TASK run on missing oxygen atom near the interface of o-HfO₂(100) on a-SiO₂, 1.8 Å into the orthorhombic HfO2 from interface 1, at a site bonded to 3 Hf (remark: one site in one model; the same calculation in HSE06 missed its lab check) finished: effective correlation energy U_eff at charge state 0 = 1.03 eV, effective correlation energy U_eff at charge state -1 = -0.34 eV
HSE06 hybrid DFT run on near-interface C interstitial in nitrided SiO₂/4H-SiC on the polar faces, 0.6 Å into the amorphous SiO2 from interface 2, the C face, (000-1), of 4H-SiC against nitrided SiO2, bonded to 1 C + 1 O at charge +2, bonded to 1 C + 1 O + 1 Si at charge -2 (remark: one site in one model; includes a wider rearrangement of the stack; this method missed its lab check) finished: effective correlation energy U_eff at charge state +1 = -0.61 eV
HISS run on interstitial H near the pseudomorphic In₀.₅Ga₀.₅P/GaAs(001) interface, 4.2 Å into the GaAs from interface 1, bonded to 1 As + 1 Ga at charge +1, bonded to 1 Ga at charge -1 (remark: one site in one model; the same calculation in HSE06 missed its lab check) finished: effective correlation energy U_eff at charge state 0 = -0.74 eV
HSE06 hybrid DFT run on O at an interstitial site in amorphous In-Ga-Zn oxide (In:Ga:Zn = 2:1:1 at. ratio), at a site where it rests at charge 0 as a peroxide ion, with O bonded to Ga at 2.01 Å, In at 2.18 Å, and O bonded to In at 2.20 Å, In at 2.21 Å, In at 2.60 Å (remark: a learned potential made the glass; not checked against measurements, and a related check on crystals missed; a single hole may be bound too weakly; one site in one model; includes a lasting rearrangement of the glass) finished: defect correlation energy U_eff = -0.94 eV
HISS run on N on O's site near the interface of amorphous Al2O3 on amorphous InGaZnO4, 1.4 Å into the amorphous Al2O3 from interface 2, at a site bonded to 3 Al (remark: one site in one model; includes a wider rearrangement of the stack; not converged with the cell's size; the same calculation in HSE06 missed its lab check) finished: effective correlation energy U_eff at charge state +2 = -0.43 eV
HSE06+D3(BJ) run on S_O substitutional defect near the interface of amorphous HfO₂ on 1L MoS₂, 1.4 Å into the amorphous HfO2 from interface 2, at a site bonded to 3 Hf (remark: one site in one model; includes a wider rearrangement of the stack; not converged with the cell's size; an unsure charge correction; its depth differs with its charge; this method missed its lab check) finished: effective correlation energy U_eff at charge state +5 = -0.53 eV
r2SCAN meta-GGA run on interstitial carbon near the 4H-SiC(0001)/Al₂O₃ interface, 1.0 Å into the amorphous Al2O3 from interface 1, the Si face, (0001), of 4H-SiC against Al2O3, bonded to 1 O + 1 Si at charge +2, bonded to 1 Al + 1 H + 1 O + 1 Si at charge -2 (remark: one site in one model; includes a wider rearrangement of the stack; the defect moves or rebonds away from this site; the same calculation in HSE06 missed its lab check) finished: effective correlation energy U_eff at charge state 0 = 0.47 eV
TASK run on an N vacancy near the interface of Al2O3 on Al0.25Ga0.75N(0001), 1.5 Å into the Al0.25Ga0.75N from interface 1, the Ga face, (0001), of Al0.25Ga0.75N against Al2O3, at a site bonded to 1 Al + 3 Ga (remark: one site in one model; the defect moves or rebonds away from this site; a lower state of another sort isn't counted; not converged with the cell's size; the same calculation in HSE06 missed its lab check) finished: effective correlation energy U_eff at charge state +2 = -0.03 eV
HISS run on an N vacancy near the interface of Si3N4 on GaN(1-100), 1.3 Å into the amorphous Si3N4 from interface 2, at a site bonded to 3 Si (remark: one site in one model; not converged with the cell's size; the same calculation in HSE06 missed its lab check) finished: effective correlation energy U_eff at charge state 0 = -0.62 eV
r2SCAN meta-GGA run on interstitial H in the GeO₂/Ge(110) interface region, 7.7 Å into the Ge from interface 1, bonded to 2 Ge at charge +1, bonded to 1 Ge at charge -1 (remark: one site in one model; its depth differs with its charge; the same calculation in HSE06 missed its lab check) finished: effective correlation energy U_eff at charge state 0 = -0.49 eV
TASK run on O vacancy near the interface of a SiO₂ layer on the polar faces of Al₀.₂₅Ga₀.₇₅N, 3.6 Å into the amorphous SiO2 from interface 1, the metal face, (0001), of Al0.25Ga0.75N against SiO2, at a site bonded to 2 Si (remark: one site in one model; the same calculation in HSE06 missed its lab check) finished: effective correlation energy U_eff at charge state +1 = 0.11 eV
TASK run on Si vacancy near the Si₂N₂O/Si(001) interface, 9.0 Å into the Si from interface 2, at a site bonded to 4 Si (remark: one site in one model; a nearby site is lower; a lower state of another sort isn't counted; a broken-symmetry spin state; the same calculation in HSE06 missed its lab check) finished: effective correlation energy U_eff at charge state +1 = 0.18 eV
HISS run on vacant arsenic site near the boundary between the HfO₂ overlayer and gallium-terminated GaAs(001), 4.7 Å into the GaAs from interface 1, the upper cation-terminated (001) face of GaAs against HfO2, at a site bonded to 4 Ga (remark: one site in one model; the same calculation in HSE06 missed its lab check) finished: effective correlation energy U_eff at charge state +2 = -0.20 eV, effective correlation energy U_eff at charge state +1 = 1.01 eV
HISS run on near-interface In vacancy in Al₂O₃/In₀.₅Ga₀.₅As(110), 2.6 Å into the In0.5Ga0.5As from interface 2, the lower (110) face of In0.5Ga0.5As against Al2O3, at a site bonded to 4 As (remark: one site in one model; includes a wider rearrangement of the stack; the carrier is trapped on other atoms nearby; the defect moves or rebonds away from this site; not converged with the cell's size; an unsure charge correction; the same calculation in HSE06 missed its lab check) finished: effective correlation energy U_eff at charge state -1 = 2.47 eV
HISS run on an O vacancy near the interface of SiO2 on GaN(1-100), 4.5 Å into the amorphous SiO2 from interface 1, at a site bonded to 2 Si (remark: one site in one model; not converged with the cell's size; the same calculation in HSE06 missed its lab check) finished: effective correlation energy U_eff at charge state +1 = -0.94 eV
TASK run on an O vacancy near the interface of Al2O3 on In-terminated InP(001), 4.6 Å into the amorphous Al2O3 from interface 1, the upper cation-terminated (001) face of InP against Al2O3, at a site bonded to 3 Al (remark: one site in one model; a charge may be bound only by the small cell; a lower structure may be missing; the same calculation in HSE06 missed its lab check) finished: effective correlation energy U_eff at charge state +1 = -0.37 eV
TASK run on Ga_Si defect near the interface between amorphous SiO₂ and the amorphous InGaZnO₄ beneath it, 1.8 Å into the amorphous SiO2 from interface 2, at a site bonded to 4 O (remark: one site in one model; involves a charge at which the stack's own anions bond to each other; not converged with the cell's size; the same calculation in HSE06 missed its lab check) finished: effective correlation energy U_eff at charge state 0 = 0.08 eV
TASK run on a Ge vacancy near the interface of Al2O3 on Ge(001), 7.6 Å into the Ge from interface 1, the upper (001) face of Ge against Al2O3, at a site bonded to 4 Ge (remark: one site in one model; includes a wider rearrangement of the stack; a nearby site is lower; a lower state of another sort isn't counted; not converged with the cell's size; the same calculation in HSE06 missed its lab check) finished: effective correlation energy U_eff at charge state -3 = 0.32 eV
TASK run on O vacancy near the interface of SiO₂ on Si₀.₅Ge₀.₅(001) at its own lattice constant, 0.0 Å into the amorphous SiO2 from interface 1, at a site bonded to 2 Si (remark: one site in one model; the same calculation in HSE06 missed its lab check) finished: effective correlation energy U_eff at charge state -1 = -2.31 eV
r2SCAN meta-GGA run on interstitial H near the interface of SiO2 on relaxed Si0.25Ge0.75(001), 8.7 Å into the Si0.25Ge0.75 from interface 1, bonded to 1 Ge + 1 Si at charge +1, bonded to 1 Si at charge -1 (remark: one site in one model; its depth differs with its charge; the same calculation in HSE06 missed its lab check) finished: effective correlation energy U_eff at charge state 0 = -0.29 eV
r2SCAN meta-GGA run on an O vacancy near the interface of Al2O3 on Ga-terminated GaAs(001), 1.3 Å into the amorphous Al2O3 from interface 2, the lower cation-terminated (001) face of GaAs against Al2O3, at a site bonded to 2 Al + 1 Ga (remark: one site in one model; not converged with the cell's size; a lower structure may be missing; the same calculation in HSE06 missed its lab check) finished: effective correlation energy U_eff at charge state +1 = 0.14 eV
HISS run on interstitial H near the interface of SiO2 on Si(001), 1.2 Å into the Si from interface 1, bonded to 2 Si at charge +1, bonded to 1 Si at charge -1 (remark: one site in one model; the same calculation in HSE06 missed its lab check) finished: effective correlation energy U_eff at charge state 0 = 0.04 eV
r2SCAN meta-GGA run on interstitial O near the interfaces of Hf₀.₅Zr₀.₅O₂ on an interfacial SiO₂ layer on Si(001), 0.7 Å into the amorphous SiO2 from interface 2, the first interface of SiO2 with Hf0.5Zr0.5O2, bonded to 1 Hf + 2 Zr at charge 0, bonded to 1 Hf + 2 Si at charge -2 (remark: one site in one model; the defect moves or rebonds away from this site; its depth differs with its charge; the same calculation in HSE06 missed its lab check) finished: effective correlation energy U_eff at charge state -1 = -2.91 eV
HSE06 (relaxed in HSE06) run on O_i defect in amorphous Ga-Zn oxide, cation ratio Ga:Zn = 1:1, at a site where it rests at charge 0 as a peroxide ion, with O bonded to Zn at 1.96 Å, Zn at 2.07 Å, and O bonded to Zn at 2.03 Å, Zn at 2.16 Å, Zn at 2.19 Å, Zn at 2.42 Å (remark: a learned potential made the glass; not checked against measurements, and a related check on crystals missed; one site in one model; may include the glass's own relaxation; a lower form of another sort isn't counted) finished: defect correlation energy U_eff = -0.81 eV